Calculations on a (11-20) film of LaYCu2Si2 (about 8 Å thick (on the ordered crystal's own axes), with Au for the outermost Cu) with HSE06 yield a work function of 3.60 eV.
Calculations on Cs4CuBr3 (Cmmm) with r²SCAN yield a ΔH_f of -1.44 eV per atom.
With HSE12s, we obtain for Ag substituting for Cu in CaCu2Si (P63/mmc) (1 in 16) (remark: doubtful) a near-Fermi-level density of states (DOS, window half-width ≈ 0.4 eV) of 0.248 states/eV per atom.
Calculations on neutral antisite palladium on the tantalum sublattice in TaPd9Ga2 intermetallic (P4/mmm) (periodic cell with 48 atoms) with r²SCAN (remark: doubtful: the cells may differ in a second way, such as a distortion that only some of them made, so their differences needn't come from the stated change) yield a near-Fermi-level density of states (DOS, window half-width ≈ 0.4 eV) of 0.575 states/eV per atom.
Calculations on a (10-11) slab of Ir4Ni intermetallic (R-3m) (film thickness 7.0 Å) with r²SCAN yield a γ_surf of 2.98 J m-2.
With MVS, we obtain for scandium on the titanium site in Ti2Co3Ni intermetallic (R-3m) (substitution level 1/8) (remark: doubtful: the cells may be in different spin or electronic states, so their differences needn't come from the stated change) a near-Fermi-level density of states (DOS, window half-width ≈ 0.4 eV) of 1.078 states/eV per atom.
With r²SCAN, we obtain for neutral antisite aluminum on the carbon sublattice (next to 6 W) in niobium tungsten aluminum carbide (NbWAlC) (P-3m1) (periodic cell with 32 atoms) an average outward breathing displacement of the defect's nearest neighbours of 0.246 Å and a largest atomic shift in the host crystal of 0.605 Å.
Calculations on PtCuAl (F-43m) with r2SCAN+SOC yield a calculated band-gap energy of 0.00 eV.
Calculations on a (010) slab of silver nickel gallium fluoride (Ag2NiGaF8) (Cmmm) (film thickness 3.7 Å) with r²SCAN yield a γ_surf of 0.21 J m-2.
Calculations on indium on the gold site (12-fold site) in Au5SbSi (P4/mmm) (substitution level 1/20) with PBEsol yield a near-Fermi-level density of states (DOS, window half-width ≈ 0.4 eV) of 0.269 states/eV per atom.
With r²SCAN, we obtain for a nanosheet of nickel copper sulfide (NiCuS4) a cell parameter a of 5.287 Å, a unit-cell edge length b of 10.48 Å and a thickness d from the bottommost to the topmost atom of 2.253 Å.
Calculations on GeSi2Ta3Ti3 (P-62m) with HISS+SOC yield a volume per atom of 15.6 A^3/atom.
With PBEsol, we obtain for TaNi3Al2 intermetallic (P4/mmm) a volume per atom of 12.4 A^3/atom.
With OFR2, we obtain for NbIr7 intermetallic (Fm-3m) a near-Fermi-level density of states (DOS, window half-width ≈ 0.4 eV) of 0.758 states/eV per atom.
Calculations on the (001) surface of HfTiS4 (P21) (12.2 Å film) with PBEsol yield an ionisation energy of 5.28 eV.
With LDA, we obtain for platinum on the silver site in PdAu4Ag4 intermetallic (I4/mmm) (substitution level 1/12) a near-Fermi-level density of states (DOS, window half-width ≈ 0.4 eV) of 0.314 states/eV per atom.
With HSEsol, we obtain for a (10-10) slab of niobium chromium silicide (NbCrSi) (P-62m) (film thickness 5.7 Å) (remark: doubtful: it includes the strain energy of another functional's geometry) a γ_surf of 2.53 J m-2.
With r2SCAN+rVV10, we obtain for iron on the germanium site in zirconium cobalt germanide (Zr4Co7Ge6) (Im-3m) (substitution level 1/12) a near-Fermi-level density of states (DOS, window half-width ≈ 0.4 eV) of 0.480 states/eV per atom, a spin polarization ratio near the Fermi energy of 22.31 %, a M_tot per cell of 16 Bohr magnetons and a maximum spin magnetic moment on a single atom of 3.069 Bohr magnetons.
Calculations on neutral antisite silver on the ruthenium sublattice in RuAgSn4 intermetallic (Fmmm) (periodic cell with 24 atoms) with vdW-DF2 yield a near-Fermi-level density of states (DOS, window half-width ≈ 0.4 eV) of 0.374 states/eV per atom.
Calculations on the (11-20) surface of Sr2P (R-3m) (6.7 Å film) with HSE06 yield a work function of 2.40 eV.
Calculations on yttrium on the barium site in barium manganese germanide (BaMn2Ge2) (I4/mmm) (substitution level 1/5) with PBEsol yield an energy of substitution of -0.10 eV.
With r2SCAN+rVV10, we obtain for tin on the aluminum site (15-fold site) in iron aluminum silicide (Fe3Al2Si3) (P-1) (substitution level 1/8) (remark: doubtful) a M_tot per cell of 1 Bohr magnetons and a maximum spin magnetic moment on a single atom of 0.960 Bohr magnetons.
Calculations on CNTa2 (Cmc21) with PBEsol yield a volume per atom of 10.9 A^3/atom.
Calculations on Zn substituting for Ga (9-fold site) in MnGa5 (I4/mcm) (1 in 20) with HSE06 yield a near-Fermi-level density of states (DOS, window half-width ≈ 0.4 eV) of 0.342 states/eV per atom, a spin polarization ratio near the Fermi energy of -35.98 %, a M_tot per cell of 12.57 Bohr magnetons and a maximum spin magnetic moment on a single atom of 3.499 Bohr magnetons.